First-principles data

orthorhombic ZnZr3 [Pmmm]; WC; lowest optical phonon at the zone centre (negative if imaginary): 114.1 cm⁻¹
tetragonal In5As4Sb [I-4]; WC; lowest optical phonon at the zone centre (negative if imaginary): 52.49 cm⁻¹
B2 iron monosilicide, (001) in-plane biaxial strain of +3%; DFT (LDA); lowest optical phonon at the zone centre (negative if imaginary): 296.2 cm⁻¹
LiRhSSe [R3m]; N12; lowest optical phonon at the zone centre (negative if imaginary): 162.2 cm⁻¹
tetragonal NiLuSiN [P4/nmm]; DFT-PBEsol; lowest optical phonon at the zone centre (negative if imaginary): 98.52 cm⁻¹; resistivity from phonons at 300 K (in the basal plane): 24.84 μΩ cm; resistivity from phonons at 300 K (along c): 20.05 μΩ cm; electron-phonon coupling constant λ: 0.288; electrons' mean free path at 300 K: 8.958 nm
monoclinic TaVGe4 [C2/m], P = 10 GPa; PET-MAD-S 1.6 (machine-learned potential); lowest optical phonon at the zone centre (negative if imaginary): 142.0 cm⁻¹
orthorhombic Cu2ZnSiS4 (copper zinc silicon sulfide) [Pmn2_1], (001)-plane biaxial strain: +1.5%, cell clamped out of plane; DFT-r2SCAN; lowest optical phonon at the zone centre (negative if imaginary): 65.77 cm⁻¹; mean electronic relative permittivity: 6.651; long-wavelength refractive index (mean over directions): 2.579
cubic aluminum phosphide, uniaxial [110] strain of +2%; DFT-PBEsol; lowest optical phonon at the zone centre (negative if imaginary): 428.0 cm⁻¹; mean lattice thermal conductivity at 300 K: 84.66 W/(m K); mean lattice thermal conductivity at 300 K with a single isotope of each element: 84.66 W/(m K) [measured: unstrained AlP (sphalerite, F-43m): thermal conductivity = 92 W/(m K) (300 K)]
monoclinic Bi2HgInP2 [Pm]; DFT-r2SCAN; lowest optical phonon at the zone centre (negative if imaginary): 48.46 cm⁻¹
Hf3TiIr4 [Imm2], -1.5% biaxial strain in the (100) plane, other dimensions held; DFT-r2SCAN; lowest optical phonon at the zone centre (negative if imaginary): 62.69 cm⁻¹
tetragonal Ir2VTa [I-4m2], fixed TaCoIr2 cell; PET-OMat-S (machine-learned potential); lowest optical phonon at the zone centre (negative if imaginary): 129.1 cm⁻¹
Li4Sr3SnGeN6 [Cm]; DFT-PBEsol; lowest optical phonon at the zone centre (negative if imaginary): 43.59 cm⁻¹; mean electronic relative permittivity: 5.805; long-wavelength refractive index (mean over directions): 2.409
cubic ZnNi3C [Pm-3m]; DFT-PBEsol; lowest optical phonon at the zone centre (negative if imaginary): 147.5 cm⁻¹
chalcopyrite magnesium germanium arsenide, P = 1.5 GPa; PET-OMat-S+D3(BJ) (machine-learned potential); lowest optical phonon at the zone centre (negative if imaginary): 56.91 cm⁻¹
tetragonal PtPdB2 [I-4m2], P = 4.5 GPa; DFT-r2SCAN; lowest optical phonon at the zone centre (negative if imaginary): 108.5 cm⁻¹
trirutile-type Bi2MgO6, (001) in-plane biaxial strain of -0.5%; PET-OMat-S (machine-learned potential); lowest optical phonon at the zone centre (negative if imaginary): -107.6 cm⁻¹